[r²SCAN] amorphous In-Ga-Zn oxide (In:Ga:Zn = 2:1:1), Ga atom (bonded to 4 O; 3.73 Å from the defect) at interstitial H (charge +1; as a hydroxyl; nearest metals Zn at 2.6 Å, In at 2.6 Å, In at 2.6 Å, Zn at 3.0 Å and Ga at 3.0 Å) (remark: not checked against measurements; a learned potential made the glass; without the cell's charged background, about 0.2 eV higher per unit of positive charge; with the core hole its sign may differ): initial-state chemical shift of the Ga 1s binding energy from its mean in the defect-free film = 0.31 eV, change in the atom's initial-state Ga 1s binding energy on introducing the defect = 0.08 eV
[harmonic transition-state theory on r2SCAN+rVV10//rev-vdW-DF2] Mo(cyclo-CCHCHCHCH)(CH2CHCH2)(CO)2* → Mo(CH2CHCH2)(CO)2* + cyclo-CCHCHCHCH* on Mo(111) (remark: the same calculation in rev-vdW-DF2 missed its lab check on barriers; the saddle has no imaginary mode on a rigid slab; the barrier may be far too high, as the path may not begin at the reactant's lowest pose): log10(kf/s⁻¹) at 200 °C = 7.9, log10(kf/s⁻¹) at 300 °C = 8.8, log10(kf/s⁻¹) at 400 °C = 9.4, log10 of the site-normalized backward rate constant in s⁻¹ at unit coverages, 300 °C = -0.6
[LAK on r2SCAN geometries] amorphous In-Ga-Zn oxide (In:Ga:Zn = 5:1:3), Ga atom (bonded to 4 O; 3.66 Å from the defect) at interstitial H (charge +1; as a hydroxyl; nearest metals Zn at 2.3 Å, In at 2.6 Å, In at 2.7 Å, In at 2.7 Å and Zn at 3.0 Å) (remark: such values missed their lab check; a learned potential made the glass): NQCC C_Q for Ga-71 = 21.7 MHz
[rev-vdW-DF2//r2SCAN+rVV10] clean (0001) surface of ruthenium, inhibitor layer of dichlorodimethylsilane (bound by SiMe2Cl2 → SiC2H5Cl2* + ½ H2), cell footprint 1.57 nm² (remark: r2SCAN+rVV10 missed its lab check on layers' densities and losses; a denser layer of further products may form; a molecule has in effect broken): saturation coverage, until sites run out or further molecules gain over 0.6 eV less than the first = 2.5 molecules per nm²
[r2SCAN ΔSCF on r2SCAN+rVV10 geometries] hydroxylated monoclinic HfO2(-111) surface (2.3 terminal OH/nm², 2.3 bridging OH/nm²), C atom (in C6H18HfN3; bonded to 3 H and N; one of 6 alike) of reacted Hf(NMe2)4 (split into C6H18HfN3 (on Hf and O) and C2H7N (with H from the slab, with no bond to the surface)), θ = 0.76 nm⁻² (remark: its lab check passed, but had no case like this; other products may be lower): carbon 1s ionisation energy referred to the adsorbate-free surface's vacuum level after calibration against a single measured line = 290.63 eV
[GGA-PBEsol] otherwise H-covered Si(110), band of the bend of SiH bonded to three Si (6 modes per cell) at the reacting site before the step SiH2Cl* → SiH* + HCl(g) (at two bonded surface atoms (Si-SiH2Cl and Si-H)), 1.3 nm² cell (remark: not checked against measurements; rough, from few k-points): infrared intensity per cell, sum of the two in-plane polarizations = 1600 km/mol
[ωB97X-D3(BJ)] gaseous TaCl4I⁺, doublet, cation of: tetrachloroiodotantalum: charge on the Ta atom from Hirshfeld population analysis (HPA) = 0.61 e, minimum Hirshfeld atomic charge q(Cl) = -0.03 e, highest q_Hirshfeld among the Cl atoms = 0.04 e, charge on the I atom from Hirshfeld population analysis (HPA) = 0.36 e, Hirshfeld spin population ρ_spin(Ta) = 0.01, lowest Hirshfeld spin population on a single Cl atom = 0.00
[ωB97X-D3(BJ)] gaseous Ir(OAc)2, name: bis(acetato)iridium: charge on the Ir atom from Hirshfeld population analysis (HPA) = 0.23 e, Hirshfeld charge on each acetato ligand = -0.12 e, Hirshfeld spin population ρ_spin(Ir) = 0.93, Hirshfeld spin population on each acetato ligand = 0.04
[B2GP-PLYP-D3(BJ)//ωB97X-D3(BJ)] electron-attachment-induced cleavage of vapor-phase InCl3(AsH3) into neutral InCl2(AsH3) and the atomic chlorine anion (remark: not checked against measurements): 0 K thermochemical threshold energy = 0.36 eV
[a collision-limit estimate on ωB97M-V//PBE0-D3(BJ)] gas-phase reaction BiH2Et → BiH2 + Et (remark: not checked against measurements): log10 of the upper-bound first-order rate constant (s⁻¹) in the high-pressure limit at 200 °C = -1.8, log10 of the upper-bound first-order rate constant (s⁻¹) in the high-pressure limit at 300 °C = 1.8, log10 of the upper-bound first-order rate constant (s⁻¹) in the high-pressure limit at 400 °C = 4.3
[GGA-PBEsol] amorphous Ta2O5 surface model (OH coverage = 4.7 nm⁻²), band of the Ta-O stretch of OH bonded to Ta (the higher in wavenumber of 2 such; 3 modes per cell), cell covering 1.3 square nanometres (remark: not checked against measurements; one small patch, and a learned potential made the glass; rough, from few k-points): infrared intensity per cell, sum of the two in-plane polarizations = 72 km/mol
[RPBE] pseudomorphic Al overlayer on bare TiN(111)-Ti (remark: the same calculation in r2SCAN+rVV10 missed its lab check on wetting; the slab's magnetism may be an artefact): formation energy per atom of monolayer 1 relative to the unstrained bulk metal (negative = wetting) = -0.86 eV, differential formation energy per atom of monolayer 2 (reference: unstrained bulk metal) = -0.08 eV, differential formation energy per atom of monolayer 3 (reference: unstrained bulk metal) = 0.00 eV, formation energy of the first monolayer per unit area, from the bulk metal and the bare substrate = -1.77 J/m², binding energy per atom of the first monolayer relative to free atoms (positive = bound) = 4.01 eV
[ωB97M-V//PBE0-D3(BJ)] gas-phase reaction GaMe2(NMe2) → GaMe2 + NMe2 (remark: not checked against measurements): BDE_298 = 333.3 kJ/mol, reaction Gibbs energy, ΔrG, at T = 298 K and p = 1 bar = 276 kJ/mol, reaction Gibbs energy, ΔrG, at T = 500 K and p = 1 bar = 238 kJ/mol, reaction Gibbs energy, ΔrG, at T = 700 K and p = 1 bar = 200 kJ/mol
[transition-state theory on PBE0-D3(BJ)] gas-phase reaction SiMe2Cl2 + NH3 → SiMe2Cl(NH2) + HCl (remark: not checked against measurements; the saddle lies below the separated products; the barrier from the reactants' complex may be much higher): decadic logarithm of the rate per molecule (s⁻¹) at T = 200 °C with 100 Pa of the co-reactant = -1.8, decadic logarithm of the rate per molecule (s⁻¹) at T = 300 °C with 100 Pa of the co-reactant = -1.1, decadic logarithm of the rate per molecule (s⁻¹) at T = 400 °C with 100 Pa of the co-reactant = -0.6
[r²SCAN] amorphous In-Ga-Zn oxide (In:Ga:Zn = 1:1:2), O atom (bonded to 1 Ga and 2 Zn; 3.88 Å from the defect) at an O vacancy (charge +2; the missing O was bonded to 2 In and 2 Zn; nearest metals Zn at 2.0 Å, In at 2.4 Å, In at 2.4 Å, Zn at 3.0 Å and Ga at 3.4 Å) (remark: such values missed their lab check; a learned potential made the glass; includes a lasting rearrangement of the glass): nuclear quadrupole coupling constant C_Q of ¹⁷O = 4.78 MHz, EFG tensor asymmetry = 0.35
[transition-state theory on rev-vdW-DF2//r2SCAN+rVV10] clean TiN(100), reaction Mo(PhEt)2 → C16H19Mo* + H* (by C-H scission, on the surface's metal atoms; Mo(PhEt)2 = bis(ethylbenzene)molybdenum) at a full inhibitor layer of butylphosphonic acid (bound by BuPO3H2 → PC4H10O3* + ½ H2; 5.6 per nm²), less one molecule per cell,, lateral cell area 1.78 nm², under 10 Pa of gas (remark: not checked against measurements; from a constrained structure, not a true saddle; its electronic state is in doubt; with estimated vibrations): Arrhenius activation energy for reaction from the adsorbed state (250 °C) = 3.50 eV, log10 of the rate constant from the adsorbed state in s⁻¹ at 250 °C = -20.9
[rev-vdW-DF2] elementary step CHC(O)CF2O* + * → CHC(CF2)O* + O* on Cu(111) (remark: this method missed its lab check): activation barrier relative to the adsorbed reactant = 1.55 eV
[rev-vdW-DF2//r2SCAN+rVV10] F adsorbed on clean InP(110), coverage 16.3 nm⁻², reaction HF(g) → F(surface) + 1/2 H2(g), simulation cell with a 1.47 nm² cross-section parallel to the surface (remark: r2SCAN+rVV10 missed its lab check on metals; a rebuilt layer, which a real surface needn't reach): mean differential reaction energy over the range from zero to this coverage = -0.57 eV
[HSE06 on r2SCAN geometries] In-Zn-O in the amorphous phase (In:Zn at. ratio 1:5), Zn atom (bonded to 4 O; to 5 O without the defect; 2.06 Å from the defect) at an O vacancy (charge 0; the missing O was bonded to 4 Zn; nearest metals Zn at 1.7 Å, Zn at 1.9 Å, Zn at 2.1 Å, Zn at 2.8 Å and Zn at 2.9 Å) (remark: such values missed their lab check; a learned potential made the glass; it may ionize in a larger cell): ⁶⁷Zn quadrupole coupling constant (C_Q) = -12.8 MHz
[B2GP-PLYP-D3(BJ)//ωB97X-D3(BJ)] electron-attachment-induced cleavage of vapor-phase HNiPr2 into neutral (CH3)2CHNHC(CH3)2 and the atomic hydrogen anion, parent molecule: diisopropylamine (remark: not checked against measurements): 0 K thermochemical threshold energy = 3.19 eV
[ωB97M-V/SMD//B3LYP-D4] the second transition state in the aqueous cleavage of the Ge-Ge bond of GeH2(GeH3)-GeH3 (a cluster model of germanium) by F⁻, 3 further explicit waters, etchant at 1 mol/L, direct path with no adduct; at this point: Ge-O forms and H transfer: IAO partial charge of the central Ge = 0.71 e, leaving Ge atom charge (IAO) = -0.09 e, Wiberg bond index (WBI) for the incipient Ge–O bond = 0.33
[scalar-relativistic CCSD(T)] isolated neutral He–Lu atom pair, lowest-energy electronic solution found, head-on encounter, energy as ECM (remark: not checked against measurements; less sure, as one determinant describes the pair poorly): apsis of the collision at 1 eV = 1.820 Å
[optB88-vdW//rev-vdW-DF2] reaction TaBr5(g) + 9/2 SiH4(g) → TaSi2(s) + 5/2 SiBr2(g) + 9 H2(g) (remark: this method missed its lab check, putting depositions too far uphill): ΔE_elec of reaction = 2.22 eV, ΔG at 200 °C with each gas at 1 bar = -1.58 eV, ΔG at 300 °C with each gas at 1 bar = -2.29 eV, ΔG at 400 °C with each gas at 1 bar = -3.02 eV
[PBE0-D3(BJ)] the gas-phase reaction ScCl2Br → ScCl2 + Br (remark: not checked against measurements): BDE_298 = 426.4 kJ/mol, reaction entropy at 298 K and 1 bar = 126 J/(mol K)
[LAK on r2SCAN geometries] amorphous InGaZnO4 with a low mass density of 4.75 g cm⁻³, O atom (bonded to 3 In and 1 Ga; 2.99 Å from the defect) at interstitial H (charge +1; as a hydroxyl; nearest metals Zn at 2.5 Å, In at 2.6 Å, Zn at 2.6 Å, In at 2.8 Å and In at 3.0 Å) (remark: such values missed their lab check; a learned potential made the glass): nuclear quadrupole coupling constant C_Q of ¹⁷O = -3.89 MHz
[r²SCAN] 4H-SiC (P63mc, #186), missing Si atom complexed with a Sn atom occupying a Si lattice site (v_Si–Sn_Si), lowest-energy state along the hop path (remark: a rival form or path lies close; not checked against measurements): relaxation volume ΔV_rel of the 0 charge state = -0.7 Å³
[RPBE//rev-vdW-DF2] SiHN(C(CH3)(NCH3))(CH3)* → SiN(C(CH3)(NCH3))(CH3)* + H* on the Ir(111) surface (remark: not checked against measurements): energy of reaction with all species adsorbed separately = -0.26 eV
[r2SCAN+rVV10] a single In adatom on α-cristobalite SiO2(101) with 4.9 single silanols per nm², unreacted with the surface (remark: this method missed its lab check): Eb = E_slab + E_atom − E_slab+atom = 0.69 eV
[HSE06 ΔSCF on r2SCAN+rVV10 geometries] bare MgO(100), C atom (bonded to H and 2 O, and to O of the surface) of intact adsorbed HCOOH, coverage 0.71 per nm² (remark: not checked against measurements; at best metastable, as a reacted form is lower): C 1s BE relative to that of C coordinated to H and 2 O in HCOOH vapor = -2.57 eV
[GGA-PBEsol] gadolinium and silicon co-doped monoclinic ZrO2 (P21/c) on 12.5% and 6.25% of cation sites respectively, with 3.12% of O sites vacant for charge compensation, fully relaxed, single Zr26Gd4Si2O62 SQS (remark: not checked against measurements): shortest axis of the pseudocubic unit cell = 5.190 Å, second-longest pseudocubic lattice parameter = 5.211 Å, largest pseudocubic lattice parameter = 5.331 Å
[HISS] hydrogen at an interstitial site near the junction of monoclinic-phase HfO2(001) and amorphous SiO2, 4.7 Å from interface 1 on the monoclinic HfO2 side, bound to 1 O in charge state +1 and 3 Hf in charge state -1 (remark: one site in one model; a metastable level in HSE06; the H stays a proton, with its electrons on the stack's own atoms; the same calculation in HSE06 missed its lab check): +1/0 transition energy with respect to the valence-band top of monoclinic HfO2 = 6.08 eV, 0/-1 transition energy with respect to the valence-band top of monoclinic HfO2 = 3.31 eV
[HISS + transition-state theory with r2SCAN prefactors] doubly H-occupied O vacancy in amorphous indium zinc oxide (In/Zn = 5/1), average over sites (remark: a learned potential made the glass; not checked against measurements): log10 rate constant (s⁻¹) at 100 °C for M–H → M′–H transfer over the lowest barrier, q = 0 = 3.0, log10 rate constant (s⁻¹) at 250 °C for M–H → M′–H transfer over the lowest barrier, q = 0 = 5.9, log10 rate constant (s⁻¹) at 400 °C for M–H → M′–H transfer over the lowest barrier, q = 0 = 7.5